DFT results

According to ωB97M-V//ωB97X-D3(BJ), the gas-phase dissociation SiMe2(SMe)⁺ → SiMe(SMe) + CH3⁺ (remark: not checked against measurements) has a dissociation energy D_0 of 5.88 eV. According to ωB97M-V//ωB97X-D3(BJ), CO neutral loss (Co(CO)2(NO)(PH3)⁻ → Co(CO)(NO)(PH3)⁻, gas phase) (remark: not checked against measurements; spin-contaminated) has a dissociation energy D_0 of 0.99 eV. At the ωB97M-V//ωB97X-D3(BJ) level, the gas-phase dissociation CuCl(CNMe)⁻ → CuCl⁻ + CNMe (CNMe: methyl isocyanide) (remark: not checked against measurements) shows a dissociation energy D_0 of 1.32 eV. According to ωB97M-V//ωB97X-D3(BJ), formation of the Cl⁺ fragment ion from gaseous S2Cl2⁺ by neutral loss of SSCl (parent molecule: disulfur dichloride) (remark: not checked against measurements) has a dissociation energy D_0 of 5.86 eV.